According to rSCAN, NbRhCo2 [P4/mmm] has a volume of 12.6 Å³/atom. At the r²SCAN level, FrTlInCl₃ [Cmmm] shows a calculated band gap of 2.65 eV. According to PBEsol, MgY₃O [Pm3̄m] has a density of states within about 0.4 eV of the Fermi level of 0.727 states/eV per atom. At the PBEsol level, Mn2RuAl3 [P4/mmm] shows an elastic constant C13 of 146.1 GPa, an elastic constant C33 of 202.7 GPa, an elastic constant C44 of 116.9 GPa, a largest spin moment on one atom of 2.076 μB, a Poisson's ratio (Hill average) of 0.294 and a longitudinal speed of sound in a polycrystal of 6.539 km/s. According to RS-DDH+SOC, Rb₂BiSbO₄ [C2] (+1.5% strain applied along the [100] axis) has a calculated band gap of 3.81 eV. According to MACE-MPA-0 (machine-learned potential), Zr₂SnN [P6₃/mmc] has an elastic constant C44 of 88.59 GPa, a Poisson's ratio (Hill average) of 0.297, a longitudinal speed of sound in a polycrystal of 5.978 km/s, a transverse speed of sound in a polycrystal of 3.213 km/s and an elastic Debye temperature of 412.2 K. At the rev-vdW-DF2 level, ordered ZnSnSe₀.₅Te₁.₅ [R3m] shows an energy of formation of -0.32 eV/atom. According to PET-OMAD-S (machine-learned potential), Ta4NbW [C2/m] (-1.6% biaxial strain in the (010) plane) has a lowest optical phonon at the zone centre (negative if imaginary) of 95.27 cm⁻¹. At the AK13 level, Cd₂Mg₄SOTe₄ [C2] (remark: doubtful) shows a hole mass (harmonic mean over directions) of 0.652 m_e. At the BEEF-vdW level, Ti₃S₂Se₄ [P3m1] shows a density of states within about 0.2 eV of the Fermi level of 0.290 states/eV per atom. At the HSE06 level, TaTi₄CN₄ [P3m1] (remark: doubtful: it includes the strain energy of another functional's geometry) shows an energy of formation of -1.22 eV/atom. According to rev-vdW-DF2, In2Ga2AlP5 [I-4m2] has a volume of 23.0 Å³/atom. According to PBEsol, 6H-ZnS [P63mc] (at 3 GPa) has a calculated band gap of 2.26 eV. When ZnS (6H, P63mc) at ambient pressure is measured, the band gap is 3.84 eV. At the RPA@r2SCAN level, TaMo₂VSi₄ [Pmm2] shows an energy of formation of -0.22 eV/atom. According to PBEsol, Sc₆As₂PSe₃ [C2/m] has an energy of formation of -1.62 eV/atom. At the PBEsol level, ordered Sn₀.₁₂₅Ge₀.₂₅Si₀.₆₂₅ [P4̄2m] (+1% strain applied along the [001] axis) shows a volume of 22.3 Å³/atom.